Q: What does DFT-HSE06 give for Mg2ZrPt3 in P4/mmm, no. 123?
A: The formation energy per atom is -1.01 eV/atom.

Task: estimate the DFT-PBEsol result for ZnHgO2 in R-3m.
Answer: formation energy per atom -0.87 eV/atom

Task: estimate the PET-OMAD-S (machine-learned potential) result for ordered MgSe0.5Te0.5 in P3m1, no. 156.
Answer: formation energy per atom -1.00 eV/atom

Q: What does DFT-PBEsol give for Ni6Ge2Si in P-62m, no. 189?
A: The formation energy per atom is -0.45 eV/atom.

Q: What does RPA@r²SCAN give for BaCa2Zn3O3S3 in R3, no. 146?
A: The formation energy per atom is -2.11 eV/atom.

Q: What does r²SCAN+D3(BJ)-ATM give for LaHf2Zn in P4/mmm?
A: The formation energy per atom is 0.05 eV/atom.

Q: What does revTPSS give for Cu2In4SbPS4 in C222 (remark: doubtful: it includes the strain energy of another functional's geometry)?
A: The formation energy per atom is -0.24 eV/atom.

Q: What does DFT-PBEsol give for MgHg3Se3Te in P3m1, no. 156?
A: The formation energy per atom is -0.42 eV/atom.